Calculated properties

AgIn5 (P4/mmm), Cd substituting for In (site 3 of 3), 1 in 20 | vdW-DF2 (remark: doubtful: it includes the strain energy of another functional's geometry) | energy of substitution 0.01 eV
monoclinic ordered Ba0.5Sr0.25Ca0.25 (Cm), substitutional zirconium impurity at the calcium site (Zr_Ca), on 1 of 9 sublattice sites | rev-vdW-DF2 (remark: doubtful: a missing or small moment may come from starting with too little spin, or none) | electronic density of states near the Fermi level (within about 0.4 eV) 1.398 states/eV per atom
hexagonal lanthanum manganese gallium selenide La3MnGaSe7 (P63) | PBEsol (remark: not the ground state) | maximum local spin moment 4.253 Bohr magnetons
rhombohedral copper aluminum selenide CuAlSe2 (R3m), substitutional lead impurity at the aluminum site (Pb_Al), on 1 of 7 sublattice sites | r2SCAN+SOC | electronic density of states near the Fermi level (within about 0.4 eV) 0.169 states/eV per atom
tetragonal magnesium lanthanum nickel antimonide MgLa2Ni3Sb4 (P-4m2) | r2SCAN+rVV10 | electronic density of states near the Fermi level (within about 0.4 eV) 0.353 states/eV per atom
monoclinic hafnium platinum silicide HfPtSi (P21/m), (010) surface plane, 3.9 Å slab | PBEsol | electron work function 4.50 eV
rhombohedral cadmium tin selenide CdSn3Se4 (R-3m), (10-10) surface plane, 4.8 Å slab | WC (remark: doubtful: it includes the strain energy of another functional's geometry) | surface energy per unit area 0.37 J/m2
tetragonal Zn-In-Al compound Zn2InAl2 (I4/mmm), (100) surface plane, 4.0 Å slab | r2SCAN (remark: doubtful) | electronic density of states near the Fermi level (within about 0.2 eV) 0.557 states/eV per atom
Ca3Ni2Ga3 (C2/m), (010) surface, 10.2 Å film | HSEsol | electron work function 3.54 eV
monoclinic Be2HgZnTeSe3 (Cm) | r2SCAN | calculated E_gap 0.99 eV
rhombohedral magnesium sulfide MgS2 (R-3m), (11-20) surface plane, 5.9 Å slab | LDA | calculated E_gap 0.77 eV
LaY5Sb6 (C2/m), (010) surface, 6.5 Å film | r2SCAN | electron work function 3.98 eV
orthorhombic V-Co compound V11Co (Immm), (001) surface plane, 12.3 Å slab | MEAM (force field) | surface energy per unit area 2.58 J/m2
monoclinic zirconium cobalt silicide ZrCoSi (P21/m), (010) surface plane, 7.5 Å slab | r2SCAN | surface energy per unit area 2.54 J/m2
Mg2Ga5 (I4/mmm) | r2SCAN+SOC | electronic density of states near the Fermi level (within about 0.4 eV) 0.229 states/eV per atom
cubic hafnium sulfide HfS2 (Fd-3m), (001) surface plane, 7.7 Å slab | HSE06 | average nearest-neighbor distance ⟨d_NN⟩ 2.469 Å | distance between the top and bottom atomic planes of the slab 5.572 Å | closest atom–atom distance 2.430 Å